Simulation summary

When ZnSnSSe (space group P3m1) is calculated with DFT-PBE (remark: doubtful: it relaxed to a cell whose proportions differ from the given one's by over 8%), the electron band mass is 0.18 mₑ.

We ran DFT-PBE on manganese aluminate spinel (space group Fd-3m, No. 227) (remark: not the ground state) and found that its maximum spin magnetic moment on a single atom is 4.462 μB. In the lab, it shows an ordered moment of 3.58 μB (spinel, for Mn, 4.2 K, tetrahedral site, inversion 0.042, not corrected for inversion, neutron diffraction).

When trigonal RuCoNiSi6 (space group P3m1, No. 156) is calculated with SevenNet-l3i5 (machine-learned potential), the elastic modulus C44 is 34.09 GPa.

When trigonal NbSnSe3Te (space group P3m1, No. 156) is calculated with rVV10, the density of states N(E) averaged over approximately E_F ± 0.2 eV is 0.653 states/eV per atom.